formula & space group & system & theory & remark & result \\
\hline
SiTe$_2$ & No. 194 & - & RPA@r²SCAN & - & ΔE$_f$ 0.3 eV per atom \\
As$_2$NbTa & No. 44 & - & GGA-PBEsol & without LO-TO splitting & maximum zone-center phonon frequency (no LO-TO splitting) 276 1/cm \\
AlF$_6$NiTl & No. 149 & biaxial ε$_∥$ = +2.4%, (0001) plane & PBEsol+U & - & harmonic mean of the directional hole effective masses 1.289 mₑ; maximum atom-resolved spin moment 1.789 μB; E$_{strain}$ 5.859 meV atom⁻¹; mean in-plane normal stress in the tension-positive convention 2.462 GPa \\
Ir$_3$MnSc$_2$ & No. 164 & - & SCAN & - & total magnetic moment per atom 0.7 μ_B/atom \\